Calculated properties

crystal	case	method	remark	result
SiHCl3 on Ni-terminated δ-Ni2Si(100) (b < a < c setting) with 2.9 PF3 nm⁻² preadsorbed	cell cross-section 1.05 nm^2	rev-vdW-DF2	the layer rearranges into a higher form than its reference, and a lower one may exist; an adsorbed state may be short-lived; it may split as it lands	sum of net atomic Bader charges over the adsorbate -0.07 e; ΔWF on adsorption 0.16 eV; ω_max of the adsorbate (harmonic) 1857 cm-1
NH3 adsorbed on Mo(321) precovered with 9.0 CO per nm²	1.11 nm² cell	rev-vdW-DF2	the layer has a lower arrangement that the search missed; the search may have missed a lower arrangement of the layer	sum of net atomic Bader charges over the adsorbate 0.17 e; ΔWF on adsorption -0.67 eV; ω_max of the adsorbate (harmonic) 3398 cm-1
CH3O on the Al/Cu-terminated (101) facet of the θ phase of CuAl2	-	rev-vdW-DF2	-	sum of net atomic Bader charges over the adsorbate -0.93 e; adsorption-induced work function shift Δφ for a surface area of 1.41 nm² per adsorbate -0.39 eV; ω_max of the adsorbate (harmonic) 3020 cm-1
CO-precovered Ru(0001) (7.9 CO per nm²) with adsorbed RuF5	cell cross-section 1.02 nm^2	rev-vdW-DF2	-	sum of net atomic Bader charges over the adsorbate -1.40 e; ΔWF on adsorption 0.78 eV; ω_max of the adsorbate (harmonic) 615 cm-1
H2 on GaN(0001) where each top Ga atom carries either NH2 (three in four) or NH3 (one in four)	molecular adsorption, coverage 0.95 nm⁻²	r2SCAN+rVV10	the slab has an unscreened polarization field	adsorbate charge state from Bader charge analysis (net charge, electron gain negative) -0.01 e; shift in the local vacuum level above the surface upon adsorption 0.02 eV
SiF4 on Si-terminated tetragonal WSi2(112) with 14.5 preadsorbed Si atoms/nm²	cell cross-section 1.24 nm^2	rev-vdW-DF2	an adsorbed state may be short-lived; the search may have missed a lower arrangement of the layer	sum of net atomic Bader charges over the adsorbate -0.06 e; ΔWF on adsorption 0.02 eV; ω_max of the adsorbate (harmonic) 983 cm-1
TaCl5 on clean AlN(10-10)	molecular adsorption, coverage 1.08 nm⁻²	r2SCAN+rVV10	partly dissociated, with a bond stretched by over 18%; at best metastable, as a reacted form is lower in r2SCAN+rVV10	adsorbate charge state from Bader charge analysis (net charge, electron gain negative) -0.92 e; shift in the local vacuum level above the surface upon adsorption 0.98 eV
EtSH adsorbed on fluorinated α-Al2O3(0001), with 5.1 terminal F and 5.1 bridging F per nm²	coverage 0.73 per nm², intact	r2SCAN+rVV10	-	adsorbate charge state from Bader charge analysis (net charge, electron gain negative) 0.08 e; shift in the local vacuum level above the surface upon adsorption -1.22 eV
CO adsorbed on unpassivated 4H-SiC(11-20)	molecular adsorption, coverage 0.93 nm⁻²	r2SCAN+rVV10	-	adsorbate charge state from Bader charge analysis (net charge, electron gain negative) -1.30 e; shift in the local vacuum level above the surface upon adsorption 0.14 eV
SiHMe3 adsorbed on Si(111), with one Cl on each top Si atom	coverage 0.87 per nm², intact	r2SCAN+rVV10	-	adsorbate charge state from Bader charge analysis (net charge, electron gain negative) 0.00 e; shift in the local vacuum level above the surface upon adsorption 0.20 eV
adsorbed H atom on MnP-structured RhSi(011) (setting b < a < c) with Si termination and a precoverage of 8.8 Cl per nm²	cell cross-section 1.58 nm^2	rev-vdW-DF2	-	sum of net atomic Bader charges over the adsorbate -0.04 e; ΔWF on adsorption -0.02 eV; ω_max of the adsorbate (harmonic) 1933 cm-1
CH3OH adsorbed on Rh(111) precovered with 11.9 F per nm²	1.01 nm² cell	rev-vdW-DF2	-	sum of net atomic Bader charges over the adsorbate 0.28 e; ΔWF on adsorption -0.89 eV; ω_max of the adsorbate (harmonic) 3086 cm-1